First-principles data

ordered Zr0.5Ti0.5N in No. 156, neutral native N interstitial (N(i)), 36-atom supercell, referenced to the pure elements by DFT (r2SCAN) → formation energy E_f 2.98 eV
hafnium nickel silicide HfNi2Si2 in No. 139, Bi substitutional on Si (BiSi), substituted fraction x = 1/10 by DFT (LDA) (remark: doubtful: it includes the strain energy of another functional's geometry) → energy of substitution 3.40 eV
MgAg intermetallic in No. 123, Cd substitutional on Ag (CdAg), +1.5% (001) epitaxial strain, dopant fraction 1/16 by optB88-vdW (remark: doubtful: it includes the strain energy of another functional's geometry) → energy of substitution 0.43 eV
CaMnCoP2 in I-4m2 by PET-OMat-S (machine-learned potential) → formation energy from the elements -0.87 eV atom⁻¹
ScAlCO in P63mc, neutral C vacancy, 32-atom cell by DFT-PBEsol (remark: doubtful) → total spin magnetic moment of the cell 0.313 μB, highest spin moment of any atom 0.049 μB
ordered In0.4Ga0.6As (100) surface in No. 119, 4.1 Å thick by DFT-PBEsol → ionization energy 5.07 eV
9R-ZnS (11-20) surface, 5.6 Å thick by HSE06+D3(BJ) → calculated direct band gap 4.019 eV [lab value: bulk ZnS (sphalerite, F-43m): band gap = 3.6 eV (at Γ)]
VTaC2 in P4/mmm by SevenNet-l3i5 (machine-learned potential) → bulk elastic modulus 318 GPa
potassium fluoride KF in No. 225, (001)-oriented surface, 15.9 Å thick by HSE06@PBE → ionization energy 7.83 eV [lab value: KF (Fm-3m): ionisation energy = 10.44 eV (photoelectric threshold)]
C54 TiSi2 in Fddd, (001) surface, 4.3 Å film by revPBE → near-Fermi-level density of states (DOS, window half-width ≈ 0.2 eV) 0.764 states/eV per atom
HgIn intermetallic in No. 166, (11-20)-oriented surface, 7.4 Å thick by DFT-PBE → work function Φ 3.99 eV
erniggliite (Tl2As2SnS6), neutral Tl vacancy defect (VTl), 33-atom supercell, referenced to the pure elements by DFT-PBE → formation energy E_f 1.65 eV